Calculated properties

Within r²SCAN+D3(BJ), the neutral O_i defect in Hf2Zr2TaS10 [P-3m1, trigonal] (45-atom host supercell) is found to have a displacement d_max of the most displaced host atom of 0.891 angstrom.
The neutral Cu_i defect in ZrCuGa [P-6m2, hexagonal] (36-atom host supercell) was studied in r2SCAN, where its displacement d_max of the most displaced host atom equals 0.352 angstrom.
Within r2SCAN, the neutral O_i defect in HfZr6N7 [C2/m, monoclinic] (28-atom host supercell) is found to have a displacement d_max of the most displaced host atom of 0.296 angstrom.
Within r2SCAN, the neutral N_i defect in LaScGa6 [P4/mmm, tetragonal] (32-atom host supercell) is found to have a displacement d_max of the most displaced host atom of 0.192 angstrom.
Within r2SCAN, the neutral O_i defect in IrO3 [R-3c, rhombohedral] (32-atom host supercell) is found to have a displacement d_max of the most displaced host atom of 0.195 angstrom.
Within r²SCAN+D3(BJ), the neutral Ga_i defect in Ga8Te4SeS3 [Pm, monoclinic] (32-atom host supercell) is found to have a displacement d_max of the most displaced host atom of 0.270 angstrom.
The neutral O_i defect in Li3NbO4 [Pmn21, orthorhombic] (32-atom host supercell) was studied in HSE06, where its displacement d_max of the most displaced host atom equals 0.558 angstrom.
Within r2SCAN, the neutral S_Te defect (next to 2 Be) in Be2Hg2STe3 [Pmm2, orthorhombic] (32-atom host supercell) is found to have a displacement d_max of the most displaced host atom of 0.266 angstrom.
Within PBEsol, the neutral Hf_i defect in Cs2HfBrI5 [I4mm, tetragonal] (36-atom host supercell) is found to have a displacement d_max of the most displaced host atom of 0.749 angstrom.
Within HSE06, the neutral O_i defect in SrHOI [P63mc, hexagonal] (32-atom host supercell) is found to have a displacement d_max of the most displaced host atom of 0.684 angstrom.
Within r2SCAN, the neutral Hg_i defect in CdHg2Te3 [Pmm2, orthorhombic] (24-atom host supercell) is found to have a displacement d_max of the most displaced host atom of 0.149 angstrom.
A neutral H interstitial in AgNCO [R3m] (32-atom cell) was studied in r2SCAN, where its displacement d_max of the most displaced host atom equals 0.353 angstrom.